DFT results

the PdNi₂(112̄0) surface (space group P3̄m1, #164) (5.2-Å-thick slab) was studied in PET-OMat-S (machine-learned potential), where its surface energy σ equals 1.90 J m-2. the ZrNi₄As₂(001) surface (space group P4₂/mnm, #136) (7.4-Å-thick slab) was studied in DFT-PBEsol, where its surface energy σ equals 1.87 J m-2. Within DFT-r2SCAN, the Cu₃Al(010) surface (space group P2₁/m, #11) (5.4-Å-thick slab) (remark: doubtful: it includes the strain energy of another functional's geometry) is found to have a surface energy σ of 1.65 J m-2. Within optB86b-vdW, the MgZnO₂(112̄0) surface (space group P3m1, #156) (9.8-Å-thick slab) (remark: doubtful: it includes the strain energy of another functional's geometry) is found to have a surface energy σ of 1.40 J m-2. Within DFT-PBE, the (100) surface of Sr2Pt2Cd (space group Immm) (4.5 Å film) is found to have a surface energy σ of 0.64 J m-2. Within WC, the D019 Ni₃Sn(0001) surface (4.2-Å-thick slab) (remark: doubtful: it includes the strain energy of another functional's geometry) is found to have a surface energy σ of 1.59 J m-2. the Sn₂PbSeTe₂(112̄0) surface (space group P3m1, #156) (8.8-Å-thick slab) was studied in PET-OMat-S (machine-learned potential), where its surface energy σ equals 0.18 J m-2. Within PBEsol+D3(BJ), the SrCaGe(001) surface (space group Pnma, #62) (13.8-Å-thick slab) (remark: doubtful: it includes the strain energy of another functional's geometry) is found to have a surface energy σ of 1.03 J m-2. Within DFT (LDA), the (100) surface of Si5C2Ge3 (space group I-4m2) (7.1 Å film) (remark: doubtful: it includes the strain energy of another functional's geometry) is found to have a surface energy σ of 1.11 J m-2. the SnSe₂(110) surface (space group I4̄2d, #122) (13.4-Å-thick slab) was studied in PW91 (remark: doubtful: it includes the strain energy of another functional's geometry), where its surface energy σ equals 0.42 J m-2. the HfNF(100) surface (space group Pmn2₁, #31) (6.6-Å-thick slab) was studied in DFT-PBEsol (remark: doubtful: it includes the strain energy of another functional's geometry), where its surface energy σ equals 1.67 J m-2. Within revPBE, the RuIr(112̄0) surface (space group R3̄m, #166) (5.4-Å-thick slab) (remark: doubtful: it includes the strain energy of another functional's geometry) is found to have a surface energy σ of 2.73 J m-2. the InAlN₂(112̄0) surface (space group P3m1, #156) (9.9-Å-thick slab) was studied in DFT-PBEsol, where its surface energy σ equals 1.50 J m-2. the theta-TaN(112̄0) surface (10.2-Å-thick slab) was studied in DFT-PBEsol, where its surface energy σ equals 3.46 J m-2. Within DFT-PBEsol, the beta-Li₃Sb(110) surface (13.9-Å-thick slab) (remark: doubtful: it includes the strain energy of another functional's geometry) is found to have a surface energy σ of 0.60 J m-2. Within DFT-PBEsol, the Co₂Cu₃(001) surface (space group Immm, #71) (6.1-Å-thick slab) is found to have a surface energy σ of 2.00 J m-2. Within PET-OMAD-S (machine-learned potential), the bcc In(111) surface (5.5-Å-thick slab) is found to have a surface energy σ of 0.47 J m-2. In the lab, In (phase not stated) shows a mean surface energy of 0.674 J/m² (high temperature, printed temperature unit doubtful). the MgCd₂S₃(010) surface (space group Imm2, #44) (6.1-Å-thick slab) was studied in DFT-PBEsol, where its surface energy σ equals 0.48 J m-2. the ScP(112̄0) surface (space group P6₃/mmc, #194) (5.5-Å-thick slab) was studied in DFT-PBE (remark: doubtful: it includes the strain energy of another functional's geometry), where its surface energy σ equals 1.60 J m-2. The (11-20) surface of CoPtSi4 (space group R-3m) (5.8 Å film) was studied in DFT-PBE (remark: doubtful: it includes the strain energy of another functional's geometry), where its surface energy σ equals 1.40 J m-2. The (001) surface of TaSTe (space group I-4m2) (10.4 Å film) was studied in DFT-PBEsol, where its surface energy σ equals 0.41 J m-2. The (11-20) surface of Ti4C3N (space group R-3m) (7.6 Å film) was studied in MACE-MPA-0 (machine-learned potential), where its surface energy σ equals 3.27 J m-2. the In₄GaAs₅(100) surface (space group Imm2, #44) (8.6-Å-thick slab) was studied in SevenNet-0 (machine-learned potential), where its surface energy σ equals 0.40 J m-2. Within PET-MAD-S 1.6+D3(BJ) (machine-learned potential), the YSc₂InN₄(010) surface (space group C2/m, #12) (6.6-Å-thick slab) is found to have a surface energy σ of 2.54 J m-2.